Computed values

NaSr2LaFe2Os2O12 (P4/mmm) | r2SCAN+U | magnetic moment 0.0 μ_B/atom
Ag1 As1 Ga2 (P1, triclinic) | r2SCAN+rVV10 | magnetic moment 0.0 μ_B/atom
Mg2SiO4 (Imma) | r2SCAN | magnetic moment 0.0 μ_B/atom
Cs1 S4 Ta1 (Cm, monoclinic) | HSE06 | magnetic moment 0.0 μ_B/atom
Cr1 N2 Ti1 (R-3m, rhombohedral) | PBEsol | magnetic moment 0.5 μ_B/atom
Mg3Mn2N4 (C2/m) | HSE06 | magnetic moment 0.0 μ_B/atom
Lu4 O5 (C2/m, monoclinic) | r2SCAN+rVV10 | magnetic moment 0.0 μ_B/atom
Ag1 Ba1 O3 Zn1 (P4/nmm, tetragonal) | r2SCAN (remark: the magnetic order is undecided) | magnetic moment 0.2 μ_B/atom
CdZnSe2 (I-42d) | r2SCAN | magnetic moment 0.0 μ_B/atom
Co2 Ge1 Te5 (Pbam, orthorhombic) | r2SCAN+rVV10 | magnetic moment 0.0 μ_B/atom
Fe5B2Sb (I4/mcm) | r2SCAN | magnetic moment 0.0 μ_B/atom
Pd1 Si6 (P3m1, trigonal) | r2SCAN | magnetic moment 0.0 μ_B/atom
Ni1 Sn1 Te3 (P-1, triclinic) | r2SCAN+rVV10 | magnetic moment 0.0 μ_B/atom
Bi1 Ir1 K1 Mg1 O6 (R3, rhombohedral) | HSE06 (remark: the magnetic order is undecided) | magnetic moment 0.0 μ_B/atom
A15 Cr₃Ge | PBEsol | magnetic moment 0.0 μ_B/atom
S17 Se13 W9 (P1, triclinic) | r2SCAN+rVV10 | magnetic moment 0.0 μ_B/atom
Ge1 Y2 (I4/mcm, tetragonal) | r2SCAN (remark: the magnetic order is undecided) | magnetic moment 0.6 μ_B/atom
Ba5 Hf4 K1 O18 Os1 Tc1 (P2/m, monoclinic) | r2SCAN | magnetic moment 0.0 μ_B/atom
Ga1 Mn4 V3 (R-3m, rhombohedral) | r2SCAN | magnetic moment 0.6 μ_B/atom
Li(CF4)3(PF6) (P-1) | r2SCAN+rVV10 | magnetic moment 0.0 μ_B/atom
Al2 Fe4 Mo1 Ta1 (P4/mmm, tetragonal) | r2SCAN | magnetic moment 0.0 μ_B/atom
Fe4 S2 Se3 Sn1 (I4/mmm, tetragonal) | r2SCAN+rVV10 | magnetic moment 0.0 μ_B/atom
Ni1 Pt2 V1 (I4/mmm, tetragonal) | r2SCAN | magnetic moment 0.0 μ_B/atom
Fe₃O₃(OH)₃·H₂O (P2₁, monoclinic) | r2SCAN+U+rVV10 | magnetic moment 0.0 μ_B/atom
Cu1 Ga1 O3 (R-3m, rhombohedral) | r2SCAN | magnetic moment 0.0 μ_B/atom
O4 P1 Sn2 (C2, monoclinic) | r2SCAN+rVV10 | magnetic moment 0.0 μ_B/atom
LiAg2F6 (Pc) | r2SCAN (remark: the magnetic order is undecided) | magnetic moment 0.0 μ_B/atom
Sb2 Sn1 Sr1 (P2₁2₁2₁, orthorhombic) | r2SCAN+rVV10 | magnetic moment 0.0 μ_B/atom
C2 Hf1 N5 Sc1 (P-1, triclinic) | r2SCAN+rVV10 | magnetic moment 0.0 μ_B/atom
Ni1 Sb2 Ti5 (I4/mcm, tetragonal) | PBEsol | magnetic moment 0.0 μ_B/atom
As1 In1 Mn1 O5 (Pnma, orthorhombic) | r2SCAN+U+rVV10 | magnetic moment 0.0 μ_B/atom
Li4 S4 Se1 (C2/m, monoclinic) | HSEsol | magnetic moment 0.0 μ_B/atom